Compound	Method	Remark	Result
insertion reaction ZrCl4 + SiHCl → Zr(SiHCl2)Cl3 in the gas phase	ωB97X-D3(BJ)	the bond is only partly broken in the product	distance in the product between the formerly bonded Zr and Cl atoms 2.66 angstrom; residual Zr···Cl Mayer bond order in the product after cleavage of that bond 0.43; product Zr-Si bond length (bond formed by the reaction) 2.64 angstrom; Mayer bond order of the product's new zirconium–silicon bond 0.79; product Si-Cl bond length (bond formed by the reaction) 2.18 angstrom; Mayer bond order of the product's new silicon–chlorine bond 0.86
the gas-phase ligand exchange ZrF4 + BCl3 → ZrClF3 + BCl2F	ωB97X-D3(BJ)	-	length of the new zirconium–chlorine bond in the first reaction product 2.34 angstrom; Mayer bond order of the new Zr-Cl bond in the first product 1.04; Hirshfeld charge of Zr in the first product 0.96 e; length of the newly formed B–F bond in the second product 1.32 angstrom; Mayer bond order of the new B-F bond in the second product 1.27; net charge on B in the second product from Hirshfeld population analysis 0.25 e